1. GaN, substitutional calcium impurity at the gallium site adjacent to a substitutional arsenic impurity at the nitrogen site, charge 0, spin 1/2, about C3v symmetry, nucleus: Ga with 4 N at 1.94 to 1.95 Å, 4.52 Å from the atom with the most spin, mean of 6 alike: r2SCAN on HSE06 geometries (remark: the isotropic part lacks core polarization; in a test radical the isotropic part was over 25% off the all-electron value) isotropic hf interaction constant a of ⁶⁹Ga -7.41 MHz, anisotropic part (A∥ − a_iso)/2 of the ⁶⁹Ga hyperfine interaction 1.22 MHz
2. β-Ga2O3 (C2/m), Li on Ga's site next to N on O's site, charge 0, spin 1/2, on the O site with 3 Ga at a mean 1.91 Å and the Ga site with 6 O at a mean 2.00 Å, about C1 symmetry, nucleus: Ga with 3 O at 1.80 to 1.85 Å and 1 N at 1.94 Å, 1.94 Å from the atom with the most spin: r2SCAN on HSE06 geometries (remark: the isotropic part lacks core polarization; in a test radical the isotropic part was over 25% off the all-electron value) isotropic hf interaction constant a of ⁶⁹Ga -108 MHz, anisotropic part (A∥ − a_iso)/2 of the ⁶⁹Ga hyperfine interaction 3.61 MHz